First-principles data

formula & space group & case & functional & remark & ¹³C isotropic hyperfine parameter a_iso [MHz] & ¹³C anisotropic hyperfine parameter b (A∥ = a + 2b) [MHz] & atomic spin population (Voronoi partitioning) [electrons] \\
\hline
C & Fd-3m & Mg on C's site next to O on C's site, charge 0, spin 1, about Cs symmetry, nucleus: C with 4 C at 1.53 to 1.55 Å, 6.61 Å from the atom with the most spin & PBEsol on HSE06 geometries & the ground state is unsure & 10.0 & 1.91 & 0.029 \\